Computed values

With GGA-PBEsol, we obtain for Na4RaP2 (R-3m, no. 166) a lowest optical phonon at the zone centre (negative if imaginary) of 57.11 cm⁻¹.
With GGA-PBEsol, we obtain for MgZrRuRh (F-43m, no. 216) an elastic constant C44 of 73.71 GPa, a Drude plasma energy (mean over directions) of 5.345 eV, a resistivity times mean free path, ρλ (mean over directions) of 9.581 10⁻¹⁶ Ω m², a Poisson's ratio (Hill average) of 0.306, a longitudinal speed of sound in a polycrystal of 5.616 km/s and a transverse speed of sound in a polycrystal of 2.968 km/s.